Calculated properties

Y4Cu2LiAgC2 (I4/mmm) by rSCAN (remark: doubtful: it includes the strain energy of another functional's geometry) => ΔH$_{mix}$ relative to Y$_{2}$CuAgC (P4/mmm) and Y$_{2}$CuLiC (P4/mmm) -5.111 meV atom⁻¹